Calculated properties

## C22H14N2O2S (C2/c), (100) in-plane biaxial strain of +1.6%, no out-of-plane cell relaxation
HSE06+D3(BJ) results
remark: doubtful
CBM effective mass: 3.87 mₑ

## O6Sr2VY (P21/c), at a pressure of 8 GPa
DFT (r2SCAN) results
remark: doubtful
CBM effective mass: 1.04 mₑ